DFT results

crystal & space group & case & method & result & experiment \\
\hline
KNb$_{2}$O$_{4}$ & Pmm2, no. 25 & - & r2SCAN+rVV10 & density 4.78 g/cm³; energy above competing phases 48 meV/atom; cohesive energy 6.32 eV/atom & - \\
SrNiTeO$_{6}$ & P6$_{3}$, no. 173 & - & r2SCAN+U & density 4.93 g/cm³; energy above competing phases 45 meV/atom & - \\
ScGaS2 & R-3m & - & r²SCAN & density 3.54 g/cm³; cohesive energy 4.60 eV/atom & - \\
Gd$_{4}$N$_{3}$Br$_{3}$ & C2/m, no. 12 & - & r2SCAN+rVV10 & density 6.93 g/cm³; cohesive energy 5.46 eV/atom & - \\
CaRh$_{5}$As$_{3}$ & Cmcm, no. 63 & - & r2SCAN+rVV10 & density 8.51 g/cm³; cohesive energy 5.11 eV/atom; states at Fermi level 0.42 per eV per atom & - \\
LiWBr5 & C2/m & - & r2SCAN+rVV10 & density 5.41 g/cm³; energy above competing phases 38 meV/atom; cohesive energy 3.34 eV/atom & - \\
Hf$_{2}$GeO$_{6}$ & C2, no. 5 & - & PBE & density 7.65 g/cm³; cohesive energy 6.70 eV/atom & - \\
CaGd$_{3}$SbO$_{4}$ & Cm, no. 8 & - & PBE & density 6.69 g/cm³; energy above competing phases 9 meV/atom; cohesive energy 5.97 eV/atom & - \\
Ba$_{4}$CdS$_{5}$ & I4/m, no. 87 & - & r²SCAN & density 4.47 g/cm³; energy above competing phases 115 meV/atom; cohesive energy 4.40 eV/atom & - \\
Y2CdO4 & Fd-3m & - & PBE & density 5.33 g/cm³; energy above competing phases 56 meV/atom; cohesive energy 5.87 eV/atom & - \\
SrHgSi & P63/mmc & - & r2SCAN+rVV10 & density 6.79 g/cm³; cohesive energy 3.01 eV/atom; states at Fermi level 0.194 per eV per atom & - \\
Sr$_{2}$MnSbO$_{6}$ & I4/m, no. 87 & - & r2SCAN+U & density 5.95 g/cm³; energy above competing phases -23 meV/atom & - \\
BaPbMn2O6 & P63/mmc & - & PBE & density 7.26 g/cm³; energy above competing phases 44 meV/atom; cohesive energy 4.98 eV/atom & - \\
Na$_{4}$BaBi$_{2}$ & R$\bar{3}$m, no. 166 & - & r2SCAN+rVV10 & density 4.71 g/cm³; energy above competing phases 13 meV/atom; cohesive energy 2.38 eV/atom & - \\
CaSO$_{4}$·2H$_{2}$O & C2/c, no. 15 & - & r2SCAN+D3 & density 2.38 g/cm³; energy above competing phases 2 meV/atom & density 2.32 g/cm³ (selenite (gypsum)) \\
CsNiF3 & R-3m & - & r2SCAN+U & density 5.09 g/cm³ & - \\
WRe$_{2}$B & Pnma, no. 62 & NSP calculation & r²SCAN & density 18.63 g/cm³; cohesive energy 7.55 eV/atom; states at Fermi level 0.46 per eV per atom & - \\
Ni3CuBe2Si2 & P-4m2 & - & r²SCAN & density 6.50 g/cm³; energy above competing phases 23 meV/atom; cohesive energy 4.74 eV/atom; states at Fermi level 0.31 per eV per atom & - \\
Ti2O & P-3m1 & - & r²SCAN & density 5.11 g/cm³; energy above competing phases 14 meV/atom; cohesive energy 6.04 eV/atom; states at Fermi level 0.33 per eV per atom & Ti2O (hexagonal, P-3m1): density 5 g/cm³ (X-ray density) \\
UZr$_{2}$TaN$_{4}$ & P3m1, no. 156 & - & r²SCAN & density 11.13 g/cm³; energy above competing phases 75 meV/atom; cohesive energy 7.14 eV/atom; states at Fermi level 0.33 per eV per atom & - \\
Ta$_{4}$ReNiC$_{4}$ & P4/nmm, no. 129 & - & r²SCAN & density 14.72 g/cm³; cohesive energy 7.96 eV/atom; states at Fermi level 0.33 per eV per atom & - \\
Zr$_{2}$InC MAX phase & P6$_{3}$/mmc, no. 194 & - & r²SCAN & density 6.98 g/cm³; energy above competing phases -36 meV/atom; cohesive energy 6.18 eV/atom; states at Fermi level 0.26 per eV per atom & density 7.1 g/cm³ \\
Mn$_{2}$PbSb & P$\bar{6}$m2, no. 187 & - & r²SCAN & density 8.16 g/cm³; energy above competing phases 55 meV/atom; cohesive energy 3.03 eV/atom; states at Fermi level 0.38 per eV per atom & - \\
Gd$_{3}$Os & Pnma, no. 62 & - & r²SCAN & density 10.04 g/cm³; states at Fermi level 0.67 per eV per atom & - \\
aragonite-type barium carbonate & - & - & PBE & density 4.16 g/cm³; energy above competing phases -363 meV/atom; cohesive energy 6.11 eV/atom & density 4.29 g/cm³ (witherite) \\
KAgO2 & Cmcm & - & r²SCAN & density 3.98 g/cm³; cohesive energy 3.13 eV/atom & - \\
CsWOF$_{5}$ & Imm2, no. 44 & - & r2SCAN+rVV10 & density 3.87 g/cm³; cohesive energy 4.98 eV/atom & - \\
Mn2ThO6 & P-31m & - & r²SCAN & density 6.87 g/cm³; energy above competing phases -18 meV/atom; cohesive energy 6.03 eV/atom & - \\
Sr$_{2}$Bi$_{3}$ & I4/mmm, no. 139 & - & r²SCAN & density 7.14 g/cm³; energy above competing phases 120 meV/atom; cohesive energy 2.81 eV/atom; states at Fermi level 0.51 per eV per atom & - \\
SrCaMgIrO$_{6}$ & P1, no. 1 & - & r²SCAN & density 6.14 g/cm³; energy above competing phases 17 meV/atom; cohesive energy 5.28 eV/atom & - \\
BaTa$_{2}$O$_{6}$ (barium metatantalate) & Pbam, no. 55 & - & r²SCAN & density 7.93 g/cm³; energy above competing phases -47 meV/atom; cohesive energy 7.17 eV/atom & BaTa2O6 (hexagonal, P6/mmm): density 7.65 g/cm³ (experimental density) \\
Eu$_{2}$H$_{3}$Cl & P$\bar{3}$m1, no. 164 & - & r²SCAN & density 6.02 g/cm³; energy above competing phases 10 meV/atom; cohesive energy 3.33 eV/atom & - \\